[r²SCAN] BaCa2MgCd5AsP5 [P3m1]: D_calc = 4.85 g/cc, formation energy with respect to competing phases = 12 meV per atom, energy of cohesion = 3.01 eV/atom
[r²SCAN] PbSc2Te3Se [Pnma, orthorhombic]: D_calc = 6.12 g/cc, formation energy with respect to competing phases = 72 meV per atom, energy of cohesion = 4.11 eV/atom